Ti5Co6Cu (space group Immm, orthorhombic); PBEsol (remark: without LO-TO splitting); highest optical phonon frequency at Γ 317 1/cm
SbP5 (space group P21/m); SevenNet-l3i5 (machine-learned potential) (remark: without LO-TO splitting); highest optical phonon frequency at Γ 441 1/cm
Pb4SnSeTe4 (space group I4mm, tetragonal); PET-OMat-S (machine-learned potential) (remark: without LO-TO splitting); highest optical phonon frequency at Γ 130 1/cm
Zr2TiAu (space group P4/mmm, tetragonal); EAM (force field) (remark: without LO-TO splitting); highest optical phonon frequency at Γ 231 1/cm
Nb2RhAl3 (space group P63/mmc, hexagonal); PBEsol (remark: without LO-TO splitting); highest optical phonon frequency at Γ 514 1/cm
Ni6SiS2 (space group I4mm, tetragonal); PBEsol (remark: without LO-TO splitting); highest optical phonon frequency at Γ 462 1/cm
Pt2Ni3B2 (space group C2/m); PBEsol (remark: without LO-TO splitting); highest optical phonon frequency at Γ 549 1/cm
Zr3TaSi2 (space group Fmm2, orthorhombic); PET-MAD-S 1.6 (machine-learned potential) (remark: without LO-TO splitting); highest optical phonon frequency at Γ 347 1/cm